DFT results

Calculations on the LaScNiP2(10-10) surface (No. 186) (13.8 Å slab) with HISS+SOC yield a computed energy band gap of 0.00 eV. With DFT (r2SCAN), we obtain for the W4Ir5Zn(110) surface (No. 123) (7.8 Å slab) a computed energy band gap of 0.00 eV.